{"formula": "NbCu₂", "case": "(110)-cut slab, around 10 Å thick, {100} surface in the parent cubic setting, substitutional Ag on the outermost Cu sites", "xc": "vdW-DF-cx", "near-Fermi-level density of states (DOS, window half-width ≈ 0.2 eV) [states/eV per atom]": 0.733}
{"formula": "cubic Mg₂ScPd", "sg": "F4̄3m, No. 216", "case": "(110) face, film 4.7 angstroms in thickness", "xc": "v2-sregTM", "WF [eV]": 3.8}
{"formula": "cubic Ca₂HgSn", "sg": "Fm3̄m, No. 225", "case": "(110) face, film 13.3 angstroms in thickness", "xc": "rev-vdW-DF2", "calculated VBM–CBM gap [eV]": 0.0}
{"formula": "Cr₃Co", "case": "(001)-cut slab, around 8 Å thick, {110} surface in the parent cubic setting, substitutional Cu on the outermost Co sites", "xc": "vdW-DF2", "remark": "doubtful", "total magnetic moment per atom [Bohr magnetons per atom]": 0.6}
{"formula": "rhombohedral Cd₄Zn₃Te₇", "sg": "R3m, No. 160", "case": "Ag_Cd (site 1 of 4), 1 in every 12 substituted", "xc": "PET-OMat-S (machine-learned potential)", "ΔE_sub [eV]": 0.9}
{"formula": "cubic Fr₂AgF₆", "sg": "Fm3̄m, No. 225", "case": "Cuᵢ[0], 36 atoms per supercell", "xc": "r2SCAN-L", "remark": "doubtful: the average over energy may be far from the value at the Fermi level itself, and can even change the other way", "near-Fermi-level density of states (DOS, window half-width ≈ 0.4 eV) [states/eV per atom]": 0.142}
{"formula": "monoclinic CsAsH", "sg": "C2/m, No. 12", "case": "(010) face, film 8.5 angstroms in thickness", "xc": "DFT-HSE06", "calculated direct gap Eg,dir [eV]": 0.533}
{"formula": "tetragonal HfZr₃NbN₅", "sg": "I4mm, No. 107", "case": "Hf_Zr[0] (site 2 of 3), 50-atom cell, chemical potentials of the pure elements", "xc": "DFT-r2SCAN", "defect formation enthalpy ΔHf [eV]": 0.0}
{"formula": "tetragonal TaRuRhGe", "sg": "I4̄m2, No. 119", "case": "(100) face, film 6.0 angstroms in thickness", "xc": "DFT-r2SCAN", "calculated VBM–CBM gap [eV]": 0.0}
{"formula": "Pd13Ni2", "sg": "P-1", "xc": "DFT-r2SCAN", "calculated VBM–CBM gap [eV]": 0.0}
{"formula": "beta-Al₂TiO₅", "sg": "Cmcm, No. 63", "case": "Cr_Al, x_Cr = 8.33%", "xc": "DFT (LDA)", "net spin magnetic moment per cell [μ_B]": 3, "largest on-site spin moment [μ_B]": 2.866}
{"formula": "rhombohedral Mn₅Al₈", "case": "In_Al (next to 8 Al and 3 Mn), 1 in every 16 substituted", "xc": "PBEsol+DMFT", "highest long-lived on-site d-electron moment in the paramagnetic (PM) phase [μ_B]": 2.231, "maximum short-time (τ = 0) d-shell moment [μ_B]": 2.827}
{"formula": "monoclinic NpSeO₅", "sg": "P2₁/m, No. 11", "case": "nanosheet, 1 monolayer", "xc": "HSE06+D3(BJ)", "largest on-site spin moment [μ_B]": 0.806}
{"formula": "monoclinic LaY₅As₆", "sg": "C2/m, No. 12", "case": "(010) face, film 18.5 angstroms in thickness", "xc": "DFT-r2SCAN", "WF [eV]": 3.9}
{"formula": "K₂NaCuF₆ elpasolite", "xc": "DFT-HSE06", "calculated widest gap in the density of states around EF [eV]": 4.902, "calculated energy separation between the highest filled and lowest empty states [eV]": 3.711, "largest on-site spin moment [μ_B]": 1.256}
{"formula": "trigonal PbMn₂Cl₆", "sg": "P3̄1m, No. 162", "case": "(112̄0) face, film 9.7 angstroms in thickness", "xc": "HSE12s", "total magnetic moment per atom [Bohr magnetons per atom]": 1.1}